Computed values

formula & symmetry & system & theory & remark & result \\
\hline
O vacancy with added H near the interface of SiO2 on Si0.5Ge0.5(001) strained to Si & - & 0.3 Å into the Si0.5Ge0.5 from interface 1 & HSE06 & one site in one model & net spin moment, q = -1 0.00 μB; minimum bond length at the H atom (H–Si bond), charge state -1 1.482 Å; atomic charge of H in the intrinsic atomic orbital basis, charge state -1 -0.11 e \\
rhombohedral Bi2Se3 & R-3m & substitutional rhodium on the bismuth site & DD-RSH-CAM & this method missed its lab check & only stable charge state q 0.00 e \\
barium-doped Hf0.5Zr0.5O2, antipolar orthorhombic phase (Pbca), 3.12% of cation sites doped, 1.56% of oxygen sites vacant as compensation & - & clamped to the polar phase's (001) plane at -1% biaxial strain, in its own lowest orientation, one quasi-random Zr16Hf15BaO63 cell & HSE06 on r2SCAN+rVV10 geometries & not checked against measurements & top of the occupied states relative to that of the polar orthorhombic Pca2_1 film, anion-aligned -0.10 eV; conduction-band-minimum shift from the polar Pca21 film's value, anion-aligned 0.00 eV \\
reactant complex of the gas-phase abstraction Rh(Me-amd)(CO)2 + O → Rh(CH3NC(CH2)NCH3)(CO)2 + OH & - & triplet; Me-amd: N,N'-dimethylacetamidinate & ωB97X-D3(BJ) & - & r_C–H (bond cleaved in the reaction) 1.10 Å; C-H Mayer bond order (bond broken by the reaction) 0.93; O–H distance (bond formed in the reaction) 3.25 Å; MBO(O–H) for the bond formed during the reaction 0.00 \\